First-principles data

Within r²SCAN, Rh2NiTi3 (space group P4/mmm) (remark: without LO-TO splitting) is found to have a highest zone-center phonon frequency of 265 cm⁻¹. Cd2ZnS2Se (space group Imm2) was studied in GGA-PBEsol (remark: without LO-TO splitting), where its highest zone-center phonon frequency equals 294 cm⁻¹. Pd3ScMg2 (space group P4/mmm) (+3% strain along the [110] axis, no transverse cell relaxation) was studied in r²SCAN (remark: without LO-TO splitting), where its highest zone-center phonon frequency equals 291 cm⁻¹. InOsMoLi (space group F-43m) was studied in WC (remark: without LO-TO splitting), where its highest zone-center phonon frequency equals 441 cm⁻¹. Within HSE06, Pt2Nb (space group Immm) (-0.8% isotropic strain within the (001) plane) (remark: without LO-TO splitting) is found to have a highest zone-center phonon frequency of 207 cm⁻¹. ZnMgSSe (space group P-4m2) (+3% biaxial strain in (001), no Poisson relaxation) was studied in GGA-PBEsol (remark: without LO-TO splitting), where its highest zone-center phonon frequency equals 349 cm⁻¹. titanium monoxide (space group P-62m) (-2.4% biaxial strain in (10-10), no Poisson relaxation) was studied in GFN1-xTB (tight binding) (remark: without LO-TO splitting), where its highest zone-center phonon frequency equals 514 cm⁻¹. Within GGA-PBEsol, AlPt5Si (space group P4/mmm) (remark: without LO-TO splitting) is found to have a highest zone-center phonon frequency of 386 cm⁻¹. Within GGA-PBEsol, InPt2Zn (space group Pmm2) (+1% biaxial strain in (010), no Poisson relaxation) (remark: without LO-TO splitting) is found to have a highest zone-center phonon frequency of 189 cm⁻¹. IrRbAgKH6 (space group F-43m) was studied in HSE06 (remark: without LO-TO splitting), where its highest zone-center phonon frequency equals 2247 cm⁻¹. Within LDA, PtGaGe (space group F-43m) (remark: without LO-TO splitting) is found to have a highest zone-center phonon frequency of 172 cm⁻¹. O1-NiO2 (space group P-3m1) was studied in HSE06+D3 (remark: without LO-TO splitting), where its highest zone-center phonon frequency equals 711 cm⁻¹. Within rVV10, Ga2Na2S3Se (space group P3m1) (3 GPa) (remark: without LO-TO splitting) is found to have a highest zone-center phonon frequency of 340 cm⁻¹. InCo3Mn2 (space group Cmmm) was studied in PET-OMat-S (machine-learned potential) (remark: without LO-TO splitting), where its highest zone-center phonon frequency equals 300 cm⁻¹. Within PET-MAD-S 1.6+D3(BJ) (machine-learned potential), Zn3HgS3Te (space group R3m) (+1.6% strain along the [1-100] axis, no transverse cell relaxation) (remark: without LO-TO splitting) is found to have a highest zone-center phonon frequency of 323 cm⁻¹. Within HSE06, Zn4BeS5 (space group I-4m2) (+2.4% biaxial strain in (001), no Poisson relaxation) (remark: without LO-TO splitting) is found to have a highest zone-center phonon frequency of 539 cm⁻¹. Within GGA-PBEsol, ZnBeS2 (space group P3m1) (remark: without LO-TO splitting) is found to have a highest zone-center phonon frequency of 567 cm⁻¹. zinc metasilicate (space group Amm2) was studied in MACE-MPA-0 (machine-learned potential) (remark: without LO-TO splitting), where its highest zone-center phonon frequency equals 946 cm⁻¹. Hf2N2O (space group C2/m) was studied in r²SCAN (remark: without LO-TO splitting), where its highest zone-center phonon frequency equals 692 cm⁻¹. Within GGA-PBEsol, Mg3GeN (space group Pm-3m) (remark: without LO-TO splitting) is found to have a highest zone-center phonon frequency of 523 cm⁻¹. Al2In3P3As2 (space group R3m) was studied in r²SCAN (remark: without LO-TO splitting), where its highest zone-center phonon frequency equals 438 cm⁻¹. MgTiZn6 (space group P4/mmm) was studied in GGA-PBEsol (remark: without LO-TO splitting), where its highest zone-center phonon frequency equals 270 cm⁻¹. Within LDA, Nb3TiC4 (space group Pm-3m) (remark: without LO-TO splitting) is found to have a highest zone-center phonon frequency of 626 cm⁻¹. Sn2GeSi5 (space group P3m1) (+1.6% isotropic strain within the (0001) plane) was studied in HSE06 (remark: without LO-TO splitting), where its highest zone-center phonon frequency equals 465 cm⁻¹.